tetragonal In$_{2}$Al$_{2}$Sb$_{3}$As [P-4m2, No. 115] by r²SCAN → m$_{e}$* 0.06 m_0
orthorhombic CsKLi$_{2}$Cl$_{4}$ [Cmmm, No. 65] by r²SCAN → m$_{e}$* 0.50 m_0
monoclinic WMo$_{2}$S$_{5}$Te [Cm, No. 8] by optB86b-vdW → m$_{e}$* 0.64 m_0
trigonal CsAgSeF$_{6}$ [P312, No. 149] by r²SCAN (remark: doubtful) → m$_{e}$* 1.53 m_0
orthorhombic La$_{4}$O$_{4}$TeS [Cmmm, No. 65] by r²SCAN (remark: doubtful) → m$_{e}$* 0.76 m_0
rhombohedral TlMgZnBO$_{3}$Br$_{2}$ [R3, No. 146] by mBEEF → m$_{e}$* 0.58 m_0
orthorhombic ordered Ga$_{0.2}$Al$_{0.8}$N [Immm, No. 71] by GGA-PBEsol → m$_{e}$* 0.52 m_0
tetragonal Rb$_{2}$PoBr$_{6}$ [I4/m, No. 87] by DFT-LDA → m$_{e}$* 0.51 m_0
triclinic SrAs$_{2}$SeS$_{3}$ [P1, No. 1] by GGA-PBEsol (remark: doubtful: it relaxed to a cell whose proportions differ from the given one's by over 8%) → m$_{e}$* 0.30 m_0
orthorhombic Li$_{3}$Ti$_{3}$Ir$_{3}$Sn$_{2}$Si [Imm2, No. 44] by GGA-PBEsol (remark: doubtful) → m$_{e}$* 0.90 m_0
rhombohedral Mg$_{2}$LaTaO$_{6}$ [R-3, No. 148] by r²SCAN (remark: doubtful) → m$_{e}$* 1.26 m_0
monoclinic Cs$_{3}$RbAg$_{2}$P$_{2}$ [Pm, No. 6] by r²SCAN (remark: doubtful) → m$_{e}$* 0.39 m_0
orthorhombic InGa$_{2}$BAs$_{4}$ [Pmm2, No. 25] by r²SCAN (remark: doubtful) → m$_{e}$* 0.06 m_0
tetragonal BeZn$_{2}$HgTe$_{4}$ [P-42m, No. 111] by r²SCAN (remark: doubtful) → m$_{e}$* 0.15 m_0
trigonal ScAlPAs [P3m1, No. 156] by WC → m$_{e}$* 0.70 m_0
trigonal Pb$_{2}$SrS$_{3}$ [P-3m1, No. 164] by DFT-LDA → m$_{e}$* 0.22 m_0
MgGaAlSeSTe2 [P1] by DFT-LDA → m$_{e}$* 0.19 m_0
rhombohedral ZnSeSC$_{2}$O$_{6}$F$_{6}$ [R3, No. 146] by HSE06+D3(BJ) → m$_{e}$* 1.10 m_0
cubic Sr$_{2}$AlVO$_{6}$ [Fm-3m, No. 225] by LDA (VWN) (remark: doubtful) → m$_{e}$* 1.17 m_0
rhombohedral CdIn$_{2}$HfO$_{6}$ [R3, No. 146] by GGA-PBEsol → m$_{e}$* 0.26 m_0
TaCoSi [F-43m] by AM05 → m$_{e}$* 1.46 m_0
rhombohedral KMg$_{2}$Cd$_{2}$P$_{3}$ [R-3m, No. 166] by DFT-LDA → m$_{e}$* 0.09 m_0
rhombohedral Hg$_{4}$BeS$_{4}$Se [R3m, No. 160] by mBEEF → m$_{e}$* 0.05 m_0
Ba2NaAuO4 [P4/mmm] by GGA-PBEsol → m$_{e}$* 0.72 m_0
monoclinic Ba$_{2}$TlInSb$_{2}$ [Cm, No. 8] by rev-vdW-DF2 (remark: doubtful) → m$_{e}$* 0.43 m_0
orthorhombic Pb$_{3}$S$_{2}$Se [Cmcm, No. 63] by optB88-vdW → m$_{e}$* 0.14 m_0
Ti2Pt2InBi [I-42d] by GGA-PBEsol (remark: doubtful) → m$_{e}$* 0.66 m_0
monoclinic K$_{2}$HgSiS$_{2}$Se$_{2}$ [C2, No. 5] by DFT-LDA → m$_{e}$* 0.21 m_0
cubic Ba$_{4}$Po$_{3}$Te [Pm-3m, No. 221] by HSE → m$_{e}$* 0.36 m_0
tetragonal platinum(II) sulfate [I-4, No. 82] by SCAN → m$_{e}$* 3.66 m_0
rhombohedral YCd$_{2}$AsO$_{6}$ [R3, No. 146] by GAM → m$_{e}$* 0.30 m_0
orthorhombic MgZn$_{2}$Se$_{3}$ [Pmn2$_{1}$, No. 31] by HLE17 → m$_{e}$* 0.20 m_0